Simulation summary

Cu3O4 (C2/m) by r²SCAN -> modulus of rigidity 37 GPa, Young's modulus 101 GPa
orthorhombic Ge₄NbTi (F222, orthorhombic) by r2SCAN+rVV10 -> modulus of rigidity 99 GPa, Young's modulus 241 GPa
YNi4In (P63mc) by r²SCAN -> modulus of rigidity 57 GPa, Young's modulus 152 GPa
TiSi2N4 (P21/m) by r²SCAN -> modulus of rigidity 64 GPa, Young's modulus 172 GPa